Formula; Space group; System; Method; Result
ordered ZnSe0.5Te0.5; P3m1; -; PBE; "a-axis lattice constant 4.212 angstrom; lattice parameter c 6.915 angstrom; density 5.273 g/cm3; nearest-neighbor distance averaged over all atoms 2.536 angstrom; d_min(Se–first shell) 2.486 angstrom; distance from Se to its farthest first-shell neighbor 2.548 angstrom"
CoPt3Cu2; P3m1; -4.5% biaxial strain in the (11-20) plane; PBEsol; "a-axis lattice constant 2.629 angstrom; lattice parameter c 12.27 angstrom; density 16.67 g/cm3; nearest-neighbor distance averaged over all atoms 2.466 angstrom; d_min(Co–first shell) 2.385 angstrom; distance from Co to its farthest first-shell neighbor 2.826 angstrom"
AlGa2InSb4; R3m; -; PBEsol; "a-axis lattice constant 4.406 angstrom; lattice parameter c 43.19 angstrom; density 5.272 g/cm3; nearest-neighbor distance averaged over all atoms 2.672 angstrom; d_min(Ga–first shell) 2.650 angstrom; distance from Ga to its farthest first-shell neighbor 2.680 angstrom"
CHfN2Ti2; P3m1; (11-20) plane strained biaxially by -1.5%; PBEsol; "a-axis lattice constant 3.054 angstrom; lattice parameter c 7.373 angstrom; density 8.659 g/cm3; nearest-neighbor distance averaged over all atoms 2.121 angstrom; d_min(C–first shell) 2.121 angstrom; distance from C to its farthest first-shell neighbor 2.210 angstrom"
GePd6Si2; P-6; -2.25% uniaxial deformation along [0001]; PBE; "a-axis lattice constant 6.683 angstrom; lattice parameter c 3.425 angstrom; density 9.621 g/cm3; nearest-neighbor distance averaged over all atoms 2.497 angstrom; d_min(Pd–first shell) 2.446 angstrom; distance from Pd to its farthest first-shell neighbor 2.942 angstrom"
GeNi16Si6V6; Fm-3m; -; PBE; a-axis lattice constant 11.08 angstrom
WMoS3Se; P3m1; -; PBE+D3(BJ); "a-axis lattice constant 3.181 angstrom; lattice parameter c 12.27 angstrom; density 7.025 g/cm3; nearest-neighbor distance averaged over all atoms 2.425 angstrom; d_min(S–first shell) 2.397 angstrom; distance from S to its farthest first-shell neighbor 2.414 angstrom"
Ba2O6TiZr; P4/mmm; -1% uniaxial deformation along [001]; PBEsol; "a-axis lattice constant 4.104 angstrom; lattice parameter c 8.039 angstrom; density 6.251 g/cm3; nearest-neighbor distance averaged over all atoms 2.164 angstrom; d_min(O–first shell) 1.916 angstrom; distance from O to its farthest first-shell neighbor 2.104 angstrom"
Ge2SSe; Pmn21; -1.5% biaxial strain in the (010) plane; rev-vdW-DF2; "a-axis lattice constant 3.728 angstrom; length of lattice vector b 21.72 angstrom; lattice parameter c 4.299 angstrom; density 4.891 g/cm3; nearest-neighbor distance averaged over all atoms 2.496 angstrom; d_min(Ge–first shell) 2.445 angstrom"
Al2N5Sc2Y; R3m; at a pressure of 6 GPa; PBE; "a-axis lattice constant 3.118 angstrom; lattice parameter c 37.84 angstrom; density 4.734 g/cm3; nearest-neighbor distance averaged over all atoms 2.169 angstrom; d_min(Al–first shell) 2.111 angstrom; distance from Al to its farthest first-shell neighbor 2.123 angstrom"
In2PSb; R3m; at 2 GPa; PBEsol; "a-axis lattice constant 4.313 angstrom; lattice parameter c 21.28 angstrom; density 5.554 g/cm3; nearest-neighbor distance averaged over all atoms 2.585 angstrom; d_min(In–first shell) 2.515 angstrom; distance from In to its farthest first-shell neighbor 2.774 angstrom"
Al2GaNP2; P3m1; at a pressure of 1.5 GPa; PBE; "a-axis lattice constant 3.662 angstrom; lattice parameter c 8.978 angstrom; density 3.180 g/cm3; nearest-neighbor distance averaged over all atoms 2.144 angstrom; d_min(Ga–first shell) 2.188 angstrom; distance from Ga to its farthest first-shell neighbor 2.349 angstrom"